tetragonal Ge2STe (space group P4/mmm, tetragonal) was studied in PET-OMat-S (machine-learned potential), where its formation energy equals 0.0 eV atom⁻¹. Within DFT-r2SCAN, cubic C3Si5 (space group P-43m, cubic) is found to have a lowest zone-center optical phonon frequency (negative if imaginary) of 263.9 cm^-1.